Computed values

| formula | symmetry | case | functional | remark | result |
|---|---|---|---|---|---|
| reaction Al(N(CH3)2)3Br* → Al(N(CH3)2)2Br* + N(CH3)2* on Al-terminated γ-TiAl(110) | - | - | rev-vdW-DF2 | - | Al-N distance in the transition state (breaking bond) 2.90 Å; magnitude of the transition state's imaginary frequency (rigid slab) 71 cm-1; net Bader charge on the adsorbate in the transition state -1.60 e; zero-point correction to the forward barrier -0.07 eV |
| GeSi3 | P-4m2 | interstitial C, an ordered alloy | r2SCAN with HSE06 band edges | a lower state may be missing; such peaks were too low in GaN; this method missed its lab check on levels | emission peak if radiative (electron capture at charge +1) 0.58 eV |
| amorphous SiO2 with 4.1 OH per nm² | - | WCl5 adsorbed on a full inhibitor layer of acetic acid (bound by AcOH + OH* → C2H3O2* + H2O; 3.4 per nm²), 1.45 nm² cell, gas at 10 Pa | transition-state theory on HSE06-D3(BJ)//r2SCAN+rVV10 | not checked against measurements; one patch of a glass that a learned potential made; the slab has a lower form; with estimated vibrations | log10 of the equilibrium fractional coverage by the intact molecule, ignoring reactions (400 °C) -4.3 |
| tetragonal-phase Hf0.25Zr0.75O2 with space group P42/nmc | - | stress-free, one quasi-random Zr24Hf8O64 cell | DFT-r2SCAN | the same calculation in r2SCAN+rVV10 missed its lab check | energy relative to the polar Pca21 phase 43.3 meV per formula unit |
| amorphous Si3N4 surface with 4.3 NH2 nm⁻² and 4.3 NH nm⁻² | - | reaction N-H* + Ru(tmm)(CO)3 → N-Ru(CO)3(tmm·H)* (Ru(tmm)(CO)3 = tricarbonyl(trimethylenemethane)ruthenium) at a full inhibitor layer of butylamine (bound by BuNH2 → C4H11N*; 1.7 per nm²), 1.16 nm² cell | HSE06-D3(BJ)//r2SCAN+rVV10 | not checked against measurements; a higher saddle may lie on the way; an unconfirmed saddle; its edge-sharing tetrahedra may be unusually reactive; one patch of a glass that a learned potential made; the slab has a lower form | transition-state energy (relative to the separated reactants) 0.62 eV; activation barrier (from the adsorbed state) 1.41 eV; shift of the transition-state energy by the inhibitor (inhibited less uninhibited surface, each at its best site) 0.27 eV |
| process that consumes PtCl2(CO)2(g) and 2 SiH4(g) to deposit PtSi(s) and evolve SiCl2(g), 2 CO(g) and 4 H2(g) | - | - | optB88-vdW//rev-vdW-DF2 | this method missed its lab check, putting depositions too far uphill | electronic reaction energy -0.45 eV; reaction free energy with each gas at 1 bar (200 °C) -3.09 eV; reaction free energy with each gas at 1 bar (300 °C) -3.59 eV; reaction free energy with each gas at 1 bar (400 °C) -4.09 eV |
| amorphous InGaZnO4 (cooled at 270 K/ps) | - | O atom (bonded to 1 In, 1 Ga and 2 Zn; 3.26 Å from the defect) at an O vacancy (charge +2; the missing O was bonded to 1 In, 1 Ga and 1 Zn; nearest metals Zn at 1.7 Å, In at 2.1 Å, Ga at 2.9 Å, Zn at 3.2 Å and Zn at 3.5 Å) | DFT-r2SCAN | not checked against measurements; a learned potential made the glass; includes a lasting rearrangement of the glass; without the cell's charged background, about 0.2 eV higher per unit of positive charge; with the core hole its sign may differ | initial-state O 1s binding-energy shift (relative to its element's mean in the defect-free film) 0.41 eV; initial-state O 1s binding-energy shift (relative to the same atom without the defect) 0.10 eV |
| amorphous In-Ga mixed oxide with a molar In-to-Ga ratio of 1:1 | - | O atom (bonded to 2 In and 2 Ga; 3.63 Å from the defect) at interstitial H (charge +1; as a hydroxyl; nearest metals Ga at 2.4 Å, Ga at 2.5 Å, In at 2.5 Å, In at 2.6 Å and Ga at 3.1 Å) | DFT-r2SCAN | such values missed their lab check; a learned potential made the glass | quadrupole coupling C_Q of ¹⁷O 1.45 MHz; field-gradient asymmetry η 0.73 |
| reaction ScCp3(g) + 5/2 [AlI3]2(g) + 8 H2(g) → Al3Sc(s) + 2 AlCp(g) + CpH(g) + 15 HI(g) | - | - | r2SCAN+rVV10//rev-vdW-DF2 | this method missed its lab check, putting depositions too far uphill | electronic reaction energy 20.66 eV; reaction free energy with each gas at 1 bar (200 °C) 15.23 eV; reaction free energy with each gas at 1 bar (300 °C) 14.22 eV; reaction free energy with each gas at 1 bar (400 °C) 13.23 eV |
| amorphous Ga-Zn mixed oxide with a molar Ga-to-Zn ratio of 5:1 | - | O atom (bonded to 3 Ga at 1.86 to 1.93 Å) (the 3rd highest in coupling of 3 such), defect-free, quenched sample 1 | HSE06 on r2SCAN geometries | such values missed their lab check; a learned potential made the glass | quadrupole coupling C_Q of ¹⁷O 5.03 MHz |
| a-InGaZnO (In:Ga:Zn = 1:1:2) | - | O atom (bonded to 3 In and 1 Ga; 3.81 Å from the defect) at interstitial H (charge -1; as H on metal; nearest metals Zn at 1.7 Å, In at 1.9 Å, Zn at 2.7 Å, Ga at 2.9 Å and Zn at 3.4 Å) | DFT-r2SCAN | not checked against measurements; a learned potential made the glass; usually not the lowest form at this charge; includes a lasting rearrangement of the glass; without the cell's charged background, about 0.2 eV higher per unit of positive charge; with the core hole its sign may differ | initial-state O 1s binding-energy shift (relative to its element's mean in the defect-free film) 0.63 eV; initial-state O 1s binding-energy shift (relative to the same atom without the defect) -0.08 eV |
| germanium–hydrogen bond cleavage by HF in aqueous media for germanium modeled as a GeH(GeH3)2–H cluster | - | 6 further explicit waters, etchant at 1 mol/L, direct path with no adduct | PBE0-D3(BJ)/SMD//B3LYP-D4 | this method missed its lab check; ωB97M-V's barriers for Ge and SiGe are far above those from measured etch rates | Gibbs energy barrier at 25 °C (largest rise from the reactants or any minimum reached first) 134.3 kJ/mol; log10 of the Eyring rate per bond in s⁻¹ (25 °C, 1 mol/L of etchant) -10.7 |
| the reaction H2O* + O* → 2 OH* on Ni-terminated δ-Ni2Si(100) (axes b < a < c) | - | - | r2SCAN+rVV10//rev-vdW-DF2 | the same calculation in rev-vdW-DF2 missed its lab check | activation barrier from the separately adsorbed reactants 0.45 eV |
| B-niobium pentoxide | - | chlorine in an interstitial position | r2SCAN with HSE06 band edges | a lower state may be missing; a further charge may be stable | highest stable charge 5 e; lowest stable charge -1 e |
| Cl/Si(001)-(2×1) with ε∥ = −3.0% | - | reaction H2(g) + Cl* → H* + HCl(g) (exchange with a surface group; the two bonds swap partners) at a surface Si atom, 2.22 nm² cell | RPBE//r2SCAN+rVV10 | not checked against measurements | adsorption energy before reaction (negative if bound) 0.00 eV; reaction energy (from the separated reactants to the separated products) 0.42 eV; reaction energy (from the separated reactants to the adsorbed products, before desorption) 0.44 eV; desorption energy of the gaseous product -0.03 eV |
| Mo–CH3C(CH2)(CH3)N bond cleavage in adsorbed Mo(CH3C(CH2)(CH3)N) on Mo(111), with both fragments staying adsorbed | - | - | optB88-vdW//rev-vdW-DF2 | the same calculation in rev-vdW-DF2 missed its lab check | activation barrier from the adsorbed reactant 0.75 eV |
| Si0.5Ge0.5(100)-(2×1) slab whose dimer atoms each carry one H | - | reaction Si-H* + ZrCl4 → Si-ZrCl3* + HCl (ligand exchange on a hydrogen-ended surface), 1.22 nm² cell | r2SCAN+rVV10 | not checked against measurements; one random arrangement of the alloy | adsorption energy before reaction (negative if bound) -0.51 eV; reaction energy (from the separated reactants to the separated products) 1.35 eV; reaction energy (from the separated reactants to the adsorbed products, before desorption) 0.93 eV; desorption energy of the gaseous product 0.43 eV |
| the second transition state in the aqueous cleavage of the Sn-O bond of Sn(OH)3-OSn(OH)2CH3 (a cluster model of a tin-oxo resist) by HF2⁻ | - | 3 further explicit waters, etchant at 1 mol/L, a path on which the metal first binds the new group; at this point: Sn-O breaks | B3LYP-D4/C-PCM | - | Sn-O distance (bond to the leaving group) 2.937 Å; magnitude of the imaginary frequency 90 cm-1 |
| reaction of the HF2⁻ anion with Ti(OH)3–OTi(OH)3 (model compound for TiO2) that cleaves the Ti–O linkage in water | - | 3 further explicit waters, etchant at 1 mol/L, a path on which the metal first binds the new group | r2SCAN-D4/SMD//B3LYP-D4 | this method missed its lab check; includes the metal's uptake of water; the metal may hold too few waters; forms with a further bridge, which can be much lower, were left out | Gibbs energy of the reactant complex relative to the separated reactants (25 °C) -14.7 kJ/mol; Gibbs energy of the first transition state relative to the separated reactants (Ti-F forms and H transfer, 25 °C) 2.3 kJ/mol; Gibbs energy of the first intermediate relative to the separated reactants (with the bond whole and a new group other than water on the metal, 25 °C) -42.2 kJ/mol; Gibbs energy of the second transition state relative to the separated reactants (Ti-F forms, 25 °C) -14.9 kJ/mol; Gibbs energy of the second intermediate relative to the separated reactants (with the bond whole and a new group other than water on the metal, 25 °C) -56.3 kJ/mol; Gibbs energy of the third transition state relative to the separated reactants (H transfer, 25 °C) -16.9 kJ/mol |
| gas-phase fragmentation of the rearranged SOI2⁺ cation to I⁺ and neutral SOI | - | - | ωB97M-V//ωB97X-D3(BJ) | not checked against measurements | dissociation energy at 0 K 1.90 eV |
| amorphous In-Zn mixed oxide with a molar In-to-Zn ratio of 1:2 | - | In atom (neighbours O at 2.14, 2.17, 2.25, 2.27 and 2.64 Å; nearest metal Zn at 2.84 Å; 1.81 Å from the defect) with the most spin in its sphere at an O vacancy (charge +1; the missing O was bonded to 2 In and 1 Zn; nearest metals Zn at 1.7 Å, In at 1.8 Å, In at 2.3 Å, In at 3.3 Å and Zn at 3.6 Å) | DFT-r2SCAN | not checked against measurements; a learned potential made the glass; this method's Ga and In couplings were 30 to 70% too small in two measured radicals; the isotropic part lacks core polarization; this form is never the stable one in HSE06 | isotropic ¹¹⁵In hyperfine coupling 2048 MHz; principal ¹¹⁵In hyperfine value (smallest in size) 1977 MHz; principal ¹¹⁵In hyperfine value (middle in size) 1981 MHz; principal ¹¹⁵In hyperfine value (largest in size) 2187 MHz |
| hydroxylated monoclinic HfO2(-111), with 2.3 terminal OH and 2.3 bridging OH per nm² | - | band of the bend of OH bonded to Hf (one mode per cell) at the reacting site before the step O-H* + Hf(OMe)4 → O-Hf(OMe)3* + MeOH, 1.3 nm² cell | DFT-PBEsol | such values missed their lab check in r2SCAN+rVV10 | harmonic wavenumber 689 cm-1 |
| the aqueous conversion of [Ta(C7H3NO4)(OH)3(H2O)] (pentagonal bipyramidal, singlet, ligand bound by 2 carboxyl O and 1 ring N) to [Ta(C7H3NO4)(OH)3] (octahedral, singlet, ligand bound by 2 carboxyl O and 1 ring N) | - | balanced by liquid water; ligand, in any protonation state: dipicolinate | LC-ωPBE-D3(BJ)/SMD//B3LYP-D4 with no outer waters | not checked against measurements | standard Gibbs energy change at 25 °C 19.0 kJ/mol |
| gaseous CoI3 | - | name: cobalt triiodide | binary-encounter-Bethe (BEB) theory on Hartree-Fock orbitals with an ωB97M-V threshold | not checked against measurements; Hartree-Fock's electronic state may differ from DFT's | electron-impact ionization rate coefficient (Maxwellian electrons, kT = 2 eV) 7.6e-16 m³/s; electron-impact ionization rate coefficient (Maxwellian electrons, kT = 3 eV) 5.8e-15 m³/s; electron-impact ionization rate coefficient (Maxwellian electrons, kT = 5 eV) 3.4e-14 m³/s; electron-impact ionization rate coefficient (Maxwellian electrons, kT = 10 eV) 1.5e-13 m³/s |
| bulk ZnO (P63mc) in which hafnium occupies 6.25% of the zinc positions (impurity density 2.6×10²¹ cm⁻³) | - | periodic array of neutral dopants, at the undoped r2SCAN lattice, no spin-orbit coupling | TASK on r2SCAN geometries | the same calculation in HSE06 missed its lab check | calculated change in the band gap (undoped host with as many electrons in jellium) -0.279 eV; rise of the absorption edge (undoped host with as many electrons in jellium) 2.518 eV; optical effective mass (undoped host with as many electrons in jellium) 0.665 m_e; unscreened plasma energy (undoped host with as many electrons in jellium) 3.31 eV |
| NiCp2 adsorbed on fluorinated α-Al2O3(0001), with 15.3 bridging F per nm² | - | coverage 0.73 per nm², intact | r2SCAN+rVV10 | - | deformation energy of the surface 0.00 eV; deformation energy of the adsorbate 0.00 eV; interaction energy of the deformed adsorbate and surface -0.41 eV; nonlocal dispersion term of the adsorption energy -0.33 eV |
| gas-phase dissociative electron attachment e⁻ + GeCl3(NHtBu) → GeCl3 + NHtBu⁻ | - | - | PBE0-D3(BJ)//ωB97X-D3(BJ) | not checked against measurements | thermochemical threshold energy at 0 K 2.62 eV |
| CuAl2 (copper dialuminide) | I4/mcm | freestanding 1.84 nm thick membrane with (110) surface orientation, made, 17 atomic layers, both faces Al-terminated and cut 1.35 Å above the next Al layer, 300 K, current along [001] | PBEsol on rescaled r2SCAN geometries | not checked against measurements | ballistic conductance per width (Fermi level shifted by -0.2 eV) 21.5 G₀/nm; ballistic conductance per width (Fermi level shifted by -0.1 eV) 21.6 G₀/nm; ballistic conductance per width (Fermi level shifted by +0.1 eV) 21.2 G₀/nm; ballistic conductance per width (Fermi level shifted by +0.2 eV) 20.2 G₀/nm |
| LiIr3 | Imm2 | axes a < c < b | RPBE + Boltzmann transport with electron-phonon scattering | the same calculation in r2SCAN missed its lab check on Hall coefficients for a constant mean free path | ordinary weak-field Hall coefficient at 295 K (negative if electron-like) (field along a) 2.69 ×10⁻¹⁰ m³/C; ordinary weak-field Hall coefficient at 295 K (negative if electron-like) (field along b) 1.36 ×10⁻¹⁰ m³/C; ordinary weak-field Hall coefficient at 295 K (negative if electron-like) (field along c) 3.01 ×10⁻¹⁰ m³/C; ordinary weak-field Hall coefficient at 295 K (negative if electron-like) (averaged over directions) 2.35 ×10⁻¹⁰ m³/C; phonon-limited Hall mobility at 295 K (from the means over directions) 15 cm²/(V s) |
| SiO2 on Si0.75Ge0.25(110) strained to Si | - | Si dangling bond (backed by three Si, a centre of the Pb family) near the interface, 0.9 Å into the Si0.75Ge0.25 from interface 1, total charge 0, reaction: Si• + H2 → Si-H + H | RPBE | one path at one site in one model; the released atom ends up bonded, not free; the products have a lower arrangement; the same calculation in HSE06 missed its lab check | energy of the final state relative to the neutral dangling bond alone and H2 in the gas 0.70 eV |
| amorphous In-Ga-Zn oxide (In:Ga:Zn = 1:1:4) | - | O atom (bonded to 1 In and 3 Zn; 2.54 Å from the defect) at an O vacancy (charge +2; the missing O was bonded to 1 In and 3 Zn; nearest metals Zn at 2.0 Å, Zn at 2.3 Å, In at 2.4 Å, Zn at 2.6 Å and Zn at 3.3 Å) | DFT-r2SCAN | such values missed their lab check; a learned potential made the glass | quadrupole coupling C_Q of ¹⁷O 2.43 MHz; field-gradient asymmetry η 0.19 |
| gas-phase reaction TiCl(OH)3 → Ti(OH)3 + Cl | - | - | PBE0-D3(BJ) | - | Ti-Cl distance to the leaving ligand in the reactant 2.223 Å; total Wiberg-Mayer bond order to the leaving ligand 0.89; relaxed force constant of the bond that breaks 226 N/m; Bader charge on the leaving ligand in the reactant -0.62 e; electronic dissociation energy to unrelaxed fragments 454 kJ/mol |